First-principles data

Calculations on (ethylcyclopentadienyl)(pyrrolyl)ruthenium adsorbed on a full inhibitor layer of aniline (bound by aniline → C6H6N* + ½ H2; 4.5 per nm²), less one molecule per cell, on pristine (100) surface of TiN (cell footprint 1.78 nm²) with transition-state theory on rev-vdW-DF2//r2SCAN+rVV10 (remark: not checked against measurements; with estimated vibrations) yield a log10 of the rate constant for non-dissociative desorption in s⁻¹ at 150 °C of 12.9.
Calculations on tris(tert-butoxy)(hydroxy)silane adsorbed on a full inhibitor layer of (dimethylamino)trimethylsilane (bound by SiMe3(NMe2) + H* → SiC3H9* + C2H7N; 2.8 per nm²) on amorphous SiO2 with 4.1 OH/nm² (cell footprint 1.45 nm²) with transition-state theory on optB88-vdW//r2SCAN+rVV10 (remark: not checked against measurements; one patch of a glass that a learned potential made; the slab has a lower form; with estimated vibrations) yield a log10 of the rate constant for non-dissociative desorption in s⁻¹ at 150 °C of 8.5, a log10 of the rate constant for non-dissociative desorption in s⁻¹ at 250 °C of 10.7 and a log10 of the rate constant for non-dissociative desorption in s⁻¹ at 350 °C of 12.1.